HSE run on Sc5SiSe4 [I4/m] finished: enthalpy of formation = -1.6 eV atom⁻¹
r²SCAN run on Ca2HfBiO6 [C2/m] finished: enthalpy of formation = -2.8 eV atom⁻¹